r2SCAN+rVV10 run on tetragonal HfPd2Hg in P4/nmm, no. 129 finished: density = 13.88 g/cm³, energy above competing phases = 34 meV/atom, cohesive energy = 4.70 eV/atom, states at Fermi level = 0.41 per eV per atom
HSE06 run on tetragonal VBO4 in I4_1/amd, no. 141 finished: calculated band gap = 2.39 eV
HSE06 run on monoclinic CaHg2Cd2O4(OH)F in C2/m, no. 12 finished: calculated least direct gap = 2.48 eV
r2SCAN+rVV10 run on monoclinic Li2SnTe3 in C2/m, no. 12 finished: bulk modulus = 28 GPa
HSE06 run on monoclinic Tl3InTiGeO10 in P2_1/m, no. 11 finished: volume = 12.2 Å³ per atom
r²SCAN run on hexagonal RbY2Sc2Hf2B10O2 in P-6m2, no. 187 finished: energy above competing phases = 132 meV/atom, states at Fermi level = 0.19 per eV per atom
r²SCAN run on cubic BaPdSi in P2_13, no. 198 finished: volume = 25.1 Å³ per atom
r2SCANh run on Ca15Ga(BO3)(SeO3)15 in P1 finished: net magnetic moment = 0.00 μB per atom